{"compound": "clean β-Si₃N₄(0001) slab", "system": "surface N atom (bonded to 2 Si, and to C and Mo of the adsorbate; 0.3 Å below the adsorbate-free surface's top heavy atom) beside reacted Mo(CO)6 (split into C5MoO5 (on N and Si) and CO (on N and Si)), adsorbed at a surface density of 0.67 × 10¹⁴ per cm²", "method": "r2SCAN on r2SCAN+rVV10 geometries", "remark": "the surface is metastable, as it has a lower form; other products may be lower", "atoms-in-molecules (AIM) charge on N in the ground state [e]": -1.84, "Bader atomic charge q(N) in the core-hole final state, hole charge counted [e]": -1.53}